Simulation summary

At the DFT (r2SCAN) level, an O atom (bonded to 3 Ga; 3.85 Å from the defect) at interstitial H (charge -1; as H on metal; nearest metals Ga at 1.7 Å, In at 2.1 Å, Ga at 2.5 Å, Ga at 3.1 Å and Ga at 3.4 Å) in amorphous In-Ga-O with In:Ga = 1:2 (remark: not checked against measurements; a learned potential made the glass; usually not the lowest form at this charge; without the cell's charged background, about 0.2 eV higher per unit of positive charge; with the core hole its sign may differ) shows an O 1s BE shift (initial state only) vs. mean O BE of the defect-free film of 0.42 eV and an O 1s BE shift (initial state only, same atom, defective minus pristine) of -0.01 eV.